Simulation summary

Within B2GP-PLYP-D3(BJ)//ωB97X-D3(BJ), the gas-phase ion-pair formation e⁻ + SnCl2(NCMe) → SnCl2⁻ + MeCN⁺ + e⁻ (NCMe: acetonitrile) (remark: not checked against measurements) is found to have a 0 K thermochemical threshold energy of 11.13 eV.
Within B2GP-PLYP-D3(BJ)//ωB97X-D3(BJ), the dissociative attachment process e + CH2Cl2 → Cl⁻ + CH2Cl in the gas phase (remark: not checked against measurements) is found to have a 0 K thermochemical threshold energy of -0.27 eV.
the gas-phase dissociative electron attachment e⁻ + GeHBr3 → GeBr3⁻ + H was studied in PBE0-D3(BJ)//ωB97X-D3(BJ) (remark: not checked against measurements), where its 0 K thermochemical threshold energy equals -0.74 eV.
the electron-impact fragmentation of Zn(NH2)2 gas into the positive ion Zn(NH2)⁺ and the negative ion NH2⁻ was studied in CCSD(T)//ωB97X-D3(BJ) (remark: not checked against measurements), where its 0 K thermochemical threshold energy equals 10.98 eV.
the gas-phase dissociative electron attachment e⁻ + ZrCl2(NEtMe) → ZrCl(NEtMe)⁻ + Cl was studied in ωB97M-V//ωB97X-D3(BJ) (remark: not checked against measurements), where its 0 K thermochemical threshold energy equals 4.56 eV.
Within B2GP-PLYP-D3(BJ)//ωB97X-D3(BJ), the electron-induced dipolar dissociation of gaseous CHF2OCH3 into F⁻ and CH3OCHF⁺ (parent molecule: difluoromethyl methyl ether) (remark: not checked against measurements) is found to have a 0 K thermochemical threshold energy of 8.67 eV.
Within B2GP-PLYP-D3(BJ)//ωB97X-D3(BJ), the gas-phase electron-impact dissociative ionization e + ClOF → ClO⁺ + F + 2e (remark: not checked against measurements) is found to have a 0 K thermochemical threshold energy of 12.25 eV.
Within ωB97M-V//ωB97X-D3(BJ), the gas-phase dissociative ionization e⁻ + SbH → Sb⁺ + H + 2 e⁻ (remark: not checked against measurements; an atom's spin-orbit lowering may be too small) is found to have a 0 K thermochemical threshold energy of 11.10 eV.